DFT results

Ta3V7Si6 (space group P-62m) by r²SCAN -> d ln μ/d ln V of the magnetic moment μ 3.75, bulk modulus 197 GPa
Ba3Fe2GaO9 (space group P-3m1) by r²SCAN+U -> d ln μ/d ln V of the magnetic moment μ 0.55, bulk modulus 141 GPa